We ran r2SCAN+rVV10 on Ba2AsTe5 (No. 8) and found that its minimum As–Te interatomic distance is 2.63 Å, its Te–Te nearest-neighbor distance is 2.80 Å and its minimum Ba–Te interatomic distance is 3.57 Å.
When Pb7Bi4Se13 (No. 12) is calculated with r2SCAN+rVV10, the minimum Bi–Se interatomic distance is 2.77 Å and the minimum Pb–Se interatomic distance is 2.89 Å.
We ran r2SCAN on RhTi3S6 (No. 148) and found that its minimum Ti–S interatomic distance is 2.41 Å and its minimum Rh–S interatomic distance is 2.42 Å.
When ZnAlF6 (No. 148) is calculated with r2SCAN, the minimum Al–F interatomic distance is 1.80 Å and the minimum Zn–F interatomic distance is 1.95 Å.
We ran r2SCAN+rVV10 on ordered In0.25Al0.75Sb (No. 215) and found that its minimum Al–Sb interatomic distance is 2.68 Å and its minimum In–Sb interatomic distance is 2.79 Å.
We ran r2SCAN+rVV10 on TlCaSeCl (R3m) and found that its minimum Ca–Cl interatomic distance is 2.81 Å, its minimum Ca–Se interatomic distance is 2.90 Å and its minimum Tl–Se interatomic distance is 3.06 Å.
When Er5Si4 (No. 62) is calculated with r2SCAN, the Si–Si nearest-neighbor distance is 2.47 Å and the minimum Er–Si interatomic distance is 2.82 Å.
We ran r2SCAN on Ca3YIn12 (P4/mmm) and found that its minimum Ca–In interatomic distance is 3.28 Å, its In–In nearest-neighbor distance is 3.28 Å and its minimum Y–In interatomic distance is 3.28 Å.
We ran r2SCAN+rVV10 on C15H17Br2FeN2O3 (No. 2) and found that its minimum Fe–O interatomic distance is 1.90 Å.
When KCuUS4 (P-1) is calculated with r2SCAN, the S–S nearest-neighbor distance is 2.16 Å, the minimum Cu–S interatomic distance is 2.21 Å, the minimum U–S interatomic distance is 2.54 Å and the minimum K–S interatomic distance is 3.06 Å.
We ran r2SCAN+U on Li2Fe2O(PO4)2F (No. 1) and found that its minimum P–O interatomic distance is 1.53 Å, its minimum Fe–O interatomic distance is 1.76 Å, its minimum Li–F interatomic distance is 1.92 Å and its minimum Li–O interatomic distance is 1.96 Å.
When Ba2PdAu7 (No. 115) is calculated with r2SCAN, the Au–Au nearest-neighbor distance is 2.66 Å, the minimum Pd–Au interatomic distance is 2.77 Å and the minimum Ba–Au interatomic distance is 3.38 Å.
We ran r2SCAN on Ti2NbNi2 (No. 127) and found that its Ni–Ni nearest-neighbor distance is 2.52 Å, its minimum Ti–Ni interatomic distance is 2.53 Å and its minimum Nb–Ni interatomic distance is 2.80 Å.
We ran r2SCAN on NaLaCu2P2 (P-3m1) and found that its minimum Cu–P interatomic distance is 2.35 Å, its minimum Na–Cu interatomic distance is 3.03 Å and its minimum La–P interatomic distance is 3.05 Å.
We ran r2SCAN+U on La2MnSnO6 (No. 148) and found that its minimum Sn–O interatomic distance is 2.06 Å, its minimum Mn–O interatomic distance is 2.16 Å and its minimum La–O interatomic distance is 2.36 Å.
When NbZnGa2 (No. 119) is calculated with r2SCAN, the minimum Nb–Ga interatomic distance is 2.64 Å and the minimum Zn–Ga interatomic distance is 2.64 Å.
We ran r2SCAN on Ca2MnRh2 (No. 15) and found that its minimum Mn–Rh interatomic distance is 2.50 Å and its minimum Ca–Rh interatomic distance is 2.98 Å.
When Ca2PdGe3 (No. 69) is calculated with r2SCAN, the minimum Pd–Ge interatomic distance is 2.43 Å, the minimum Ca–Ge interatomic distance is 3.21 Å and the minimum Ca–Pd interatomic distance is 3.22 Å.
We ran r2SCAN on AcSF (No. 129) and found that its minimum Ac–F interatomic distance is 2.67 Å and its minimum Ac–S interatomic distance is 3.03 Å.
We ran r2SCAN+U on KFePaO5 (No. 15) and found that its minimum Fe–O interatomic distance is 1.79 Å, its minimum Pa–O interatomic distance is 2.12 Å and its minimum K–O interatomic distance is 2.58 Å.
We ran r2SCAN on Rh3ZnC (Pm-3m) and found that its minimum Rh–C interatomic distance is 2.00 Å and its minimum Rh–Zn interatomic distance is 2.83 Å.
We ran r2SCAN+rVV10 on TcO3Cl (No. 14) and found that its minimum Tc–O interatomic distance is 1.68 Å and its minimum Tc–Cl interatomic distance is 2.22 Å.
When ScZrMoO6 (No. 102) is calculated with r2SCAN+U, the minimum Mo–O interatomic distance is 1.92 Å, the minimum Sc–O interatomic distance is 2.07 Å and the minimum Zr–O interatomic distance is 2.07 Å.
We ran r2SCAN on VCo6Si (No. 123) and found that its Co–Co nearest-neighbor distance is 2.45 Å, its minimum Co–Si interatomic distance is 2.47 Å and its minimum V–Co interatomic distance is 2.47 Å.
We ran r2SCAN on MoFeRh6 (No. 123) and found that its minimum Mo–Rh interatomic distance is 2.68 Å, its Rh–Rh nearest-neighbor distance is 2.68 Å and its minimum Fe–Rh interatomic distance is 2.69 Å.
We ran r2SCAN on TiFe2B2 (I4/mmm) and found that its B–B nearest-neighbor distance is 1.71 Å, its minimum Fe–B interatomic distance is 2.16 Å and its minimum Ti–B interatomic distance is 2.47 Å.
We ran r2SCAN+rVV10 on Ba2AsSe5 (No. 8) and found that its Se–Se nearest-neighbor distance is 2.36 Å, its minimum As–Se interatomic distance is 2.37 Å and its minimum Ba–Se interatomic distance is 3.30 Å.
When VRhIrGa (No. 119) is calculated with r2SCAN, the minimum Rh–Ga interatomic distance is 2.64 Å, the minimum V–Ir interatomic distance is 2.64 Å and the minimum V–Rh interatomic distance is 2.64 Å.
We ran r2SCAN+U on NpO2(SO4) (P21/c) and found that its minimum S–O interatomic distance is 1.47 Å and its minimum Np–O interatomic distance is 1.73 Å.
We ran r2SCAN on Zn3TeO6 (No. 14) and found that its minimum Te–O interatomic distance is 1.92 Å and its minimum Zn–O interatomic distance is 1.96 Å.
We ran r2SCAN on MgZrRh2 (No. 123) and found that its minimum Zr–Rh interatomic distance is 2.76 Å and its minimum Mg–Rh interatomic distance is 2.77 Å.
We ran r2SCAN+U+rVV10 on TlSrMn2Br8 (P-3) and found that its minimum Mn–Br interatomic distance is 2.44 Å, its minimum Sr–Br interatomic distance is 3.01 Å and its minimum Tl–Br interatomic distance is 3.86 Å.